boron nitride (space group F-43m), primary knock-on nitrogen atom, primary knock-on atom with 4 bonds to B, initial velocity along [0.32 -0.48 1], 26° from head-on with a bonded neighbor, aimed 0.6 Å wide of the N atom 4.4 Å ahead, 184-atom system at 0 K / r2SCAN molecular dynamics (remark: not checked against measurements; from the kinematics of one head-on collision with a free atom) / threshold H ion energy for any lasting displacement damage: 215 eV / threshold He ion energy for any lasting displacement damage: 77.8 eV / threshold B ion energy for any lasting displacement damage: 54.7 eV / threshold F ion energy for any lasting displacement damage: 55.1 eV / threshold Ar ion energy for any lasting displacement damage: 70.0 eV / threshold As ion energy for any lasting displacement damage: 101 eV